Calculated properties

the gas-phase ligand exchange CrO2Cl2 + Al(CH3)3 → CrO2(CH3)Cl + Al(CH3)2Cl | ωB97X-D3(BJ) | Cr-Cl distance (reacting bond in the first reactant) 2.11 Å | Cr-Cl Mayer bond order (reacting bond in the first reactant) 1.05 | Hirshfeld charge on the Cr in the first reactant 0.70 e | Al-C distance (reacting bond in the second reactant) 1.96 Å | Al-C Mayer bond order (reacting bond in the second reactant) 1.05 | Hirshfeld charge on the Al in the second reactant 0.59 e